DFT results

[HSE06 ΔSCF on r2SCAN+rVV10 geometries] bare r-TiO2(110) (rutile phase), surface Ti atom (bonded to 5 O, and to O of the adsorbate; 1.3 Å below the adsorbate-free surface's top heavy atom; one of 2 alike) beside reacted HCOOH (split into CHO2 (on Ti) and H (on O)), coverage 0.87 per nm² (remark: its calibration, in a metal, may not carry over; other products may be lower; less sure, as electrons probably drifted into a level that the hole pulls down; less sure for a transition metal in a compound): core-level Ti 2p3/2 binding energy (from the vacuum level of the adsorbate-free surface, calibrated to one measured line) = 464.32 eV
[PBEsol ΔSCF on r2SCAN+rVV10 geometries] clean (100)-oriented TiN surface, surface Ti atom (bonded to 5 N, and to Cl of the adsorbate; 0.1 Å below the adsorbate-free surface's top heavy atom; one of 3 alike) beside reacted SiMeCl3 (split into CH3Cl2Si (on Ti) and Cl (on Ti)), coverage 0.86 per nm² (remark: its lab check passed, but had no case like this; its calibration, in a metal, may not carry over; other products may be lower): core-level Ti 2p3/2 binding energy (from the Fermi level, calibrated to one measured line) = 454.95 eV
[PBEsol ΔSCF on r2SCAN+rVV10 geometries] bare (001) surface of C54-TiSi2, surface Ti atom (bonded to 8 Si, and to Cl of the adsorbate; 0.1 Å above the adsorbate-free surface's top heavy atom; one of 2 alike) beside reacted MoOCl4 (split into Cl2Mo (on Si and Ti), O (on Si and Ti) and 2 × Cl (on Ti)), coverage 0.64 per nm² (remark: its lab check passed, but had no case like this; the thin slab distorts; the surface is metastable, as it has a lower form; its calibration, in a metal, may not carry over; other products may be lower): core-level Ti 2p3/2 binding energy (from the Fermi level, calibrated to one measured line) = 454.18 eV
[r2SCAN ΔSCF on r2SCAN+rVV10 geometries] bare Ti(0001) surface, surface Ti atom (bonded to H and 9 Ti, and to O of the adsorbate; level with the adsorbate-free surface's top heavy atom) beside reacted MeOH (split into CH3O (on Ti) and H (on Ti)), coverage 0.84 per nm² (remark: its lab check passed, but had no case like this; other products may be lower): core-level Ti 2p3/2 binding energy (from the Fermi level, calibrated to one measured line) = 453.81 eV, core-level Ti 2p3/2 binding-energy shift (relative to the substrate's own line) = 0.09 eV, initial-state part of the Ti 2p3/2 shift (relative to the substrate's own line) = 0.23 eV, final-state (screening) part of the Ti 2p3/2 shift (relative to the substrate's own line) = -0.14 eV